{"formula": "VTaSe₅", "sg": "I4mm", "xc": "TPSS", "electronic density of states near the Fermi level (within about 0.2 eV) [states/eV per atom]": 0.514, "near-EF spin polarization [%]": 46.67, "largest on-site spin moment [Bohr magnetons]": 1.049}
{"formula": "ZnCu₃NiCo₃", "sg": "P6̄m2", "xc": "RPBE", "net magnetization [Bohr magnetons per atom]": 0.6}
{"formula": "PtIrSi₄", "sg": "P4/mmm", "case": "+4.5% shear deformation between [100] and [001]", "xc": "DFT-r2SCAN", "electronic density of states near the Fermi level (within about 0.2 eV) [states/eV per atom]": 0.190}
{"formula": "Cd2ZnCl6", "case": "sheet", "xc": "PBE+D3", "IP [eV]": 7.9}
{"formula": "EuSiN₂", "sg": "P3m1", "xc": "DFT-PBE", "mean carrier speed at the Fermi energy [10⁵ m/s]": 1.263, "largest on-site spin moment [Bohr magnetons]": 6.513}
{"formula": "Mg2CdZn5Se8", "sg": "R3m", "case": "-3% biaxial strain in the (0001) plane", "xc": "DFT-PBE", "calculated bandgap [eV]": 0.9}
{"formula": "antifluorite Na₂Se", "sg": "Fm3̄m", "xc": "GW (G0W0@PBE)", "calculated bandgap [eV]": 3.5}
{"formula": "YAlO3", "sg": "R-3", "case": "at 4.5 GPa", "xc": "DFT-HSE06", "calculated bandgap [eV]": 6.5}
{"formula": "LiH", "sg": "Fm-3m", "xc": "HSE03", "calculated minimum vertical band gap [eV]": 3.765}
{"formula": "Ge₂Si", "sg": "I4/mmm", "xc": "PET-OMAD-S (machine-learned potential)", "E − E(Cmcm) [meV atom⁻¹]": 324.3}
{"formula": "NbP", "sg": "I4₁md", "case": "+0.75% isotropic strain within the (100) plane", "xc": "PET-MAD-S 1.6 (machine-learned potential)", "total energy per atom referenced to zero strain [meV atom⁻¹]": 1.599, "mean biaxial stress (tension positive) [GPa]": 2.105}
{"formula": "Hf₂NiFeO₆", "sg": "R3", "case": "+1.5% isotropic strain within the (0001) plane", "xc": "DFT-PBEsol", "net magnetization [Bohr magnetons per atom]": 0.6}
{"formula": "GaPtLiCl₆", "sg": "P3̄1c", "xc": "MACE-MPA-0 (machine-learned potential)", "V/N [Å3/atom]": 21}
{"formula": "FeAgLiTe₂", "sg": "C2/m", "case": "at p = 3 GPa", "xc": "DFT-PBEsol", "remark": "not the ground state", "lattice constant a [Å]": 7.467, "b lattice parameter [Å]": 7.495, "unit cell dimension c [Å]": 5.267, "calculated density [g cm⁻³]": 6.039, "average nearest-neighbour interatomic distance [Å]": 2.640, "minimum first-shell distance around Li [Å]": 2.645}
{"formula": "Sr₂MgTeO₆", "sg": "P4/mmm", "case": "at p = 6 GPa", "xc": "DFT-PBEsol", "calculated bandgap [eV]": 0.0}
{"formula": "SnTiSr₂O₆", "sg": "P4/mmm", "case": "+2.25% shear deformation between [001] and [100]", "xc": "DFT (LDA)", "calculated bandgap [eV]": 2.8}
{"formula": "Ge₅Si", "sg": "P3̄m1", "case": "-3% isotropic strain within the (0001) plane", "xc": "PET-OMAD-S (machine-learned potential)", "total energy per atom referenced to zero strain [meV atom⁻¹]": 21.09, "mean biaxial stress (tension positive) [GPa]": -5.312}
{"formula": "ordered In₀.₅Al₁.₅O₃", "sg": "R3", "case": "-1% isotropic strain within the (0001) plane", "xc": "MACE-MPA-0 (machine-learned potential)", "total energy per atom referenced to zero strain [meV atom⁻¹]": 2.906, "mean biaxial stress (tension positive) [GPa]": -4.880}
{"formula": "Zr₃SiO₈", "sg": "P4̄m2", "xc": "PW91", "remark": "doubtful: it includes the strain energy of another functional's geometry", "ΔEf [eV/atom]": -3.1}
{"formula": "Ti₃NbSi₄", "sg": "Pmmm", "xc": "PET-MAD-S 1.6 (machine-learned potential)", "V/N [Å3/atom]": 15}
{"formula": "ZrAl₂SrO₆", "sg": "R32", "xc": "DFT-r2SCAN", "remark": "doubtful: it includes the strain energy of another functional's geometry", "ΔEf [eV/atom]": -3.3}
{"formula": "orthorhombic perovskite TiBaO₃", "case": "+2.4% isotropic strain within the (100) plane", "xc": "revPBE", "softest optical mode frequency at q = 0 (negative if unstable) [cm⁻¹]": 125.7}
{"formula": "CuCdO₂", "sg": "P4̄m2", "xc": "DFT-PBEsol", "calculated density [g cm⁻³]": 7.358, "average nearest-neighbour interatomic distance [Å]": 2.020, "lattice constant a [Å]": 3.797, "unit cell dimension c [Å]": 3.256, "mean distance between the copper site and the 4 closest atoms [Å]": 1.928}
{"formula": "WS2", "sg": "P-3m1", "xc": "GFN1-xTB (tight binding)", "electronic density of states near the Fermi level (within about 0.2 eV) [states/eV per atom]": 0.381, "mean carrier speed at the Fermi energy [10⁵ m/s]": 4.401, "modulus of rigidity (Hill average) [GPa]": 39.79, "Young's modulus E in the Hill approximation [GPa]": 98.28, "energy difference ΔE with respect to the trigonal prismatic 2H phase [meV atom⁻¹]": 262.3, "Poisson's ratio (Voigt–Reuss–Hill average)": 0.235, "observed": "WS2 (P63/mmc): Young's modulus = 302.4 GPa (monolayer)"}